DFT results

At the DFT-r2SCAN level, an O atom (bonded to 2 In and 1 Ga; 2.99 Å from the defect) at an O vacancy holding one H (charge -1; as H on metal; the missing O was bonded to 2 In, 1 Ga and 1 Zn; nearest metals Zn at 1.8 Å, Ga at 2.0 Å, In at 2.2 Å, In at 2.6 Å and In at 3.3 Å) in a-InGaZnO (In:Ga:Zn = 3:2:1) (remark: not checked against measurements; a learned potential made the glass; it may ionize in a larger cell; metals trap two of the electrons, and in HSE06 such forms are almost never as stable as charge +1; includes a lasting rearrangement of the glass; without the cell's charged background, about 0.2 eV higher per unit of positive charge; with the core hole its sign may differ) shows a ΔEB(O 1s, initial state) with respect to the pristine-film O average of 0.41 eV and an O 1s binding energy shift without final-state effects, relative to the same atom in the absence of the defect of 0.05 eV.